DFT results

Calculations on Ta substituting for Sn in ZnSnSb2 (I-42d) (1 in 8) with HSE06 (remark: doubtful: it includes the strain energy of another functional's geometry) yield a substitution energy of 2.3 eV. Calculations on a S atom occupying a N lattice site (S<sub>N</sub>) (site 1 of 2) in Zr<sub>4</sub>AlN<sub>3</sub> (No. 194) (1 in 18) with HSE06 yield a substitution energy of 2.2 eV. Calculations on Cu substituting for Pt in Ca3Pt6PdB2 (C2/m) (1 in 18) with r²SCAN+rVV10+SOC (remark: doubtful: it includes the strain energy of another functional's geometry) yield a substitution energy of 1.0 eV. With PBEsol, we obtain for an O atom occupying a N lattice site (O<sub>N</sub>) in rock-salt ZrN (1 in 27) a substitution energy of -1.4 eV.